Crystal; Space group; System; Functional; Result
ZnSiPAs; -; (11-20) film, about 8 Å thick (on the ordered crystal's own axes); optB86b-vdW; electron affinity 4.95 eV
HfZrSe4; P-3m1; neutral Zr vacancy, 36-atom cell; DFT-LDA; calculated gap between filled and empty levels 0.000 eV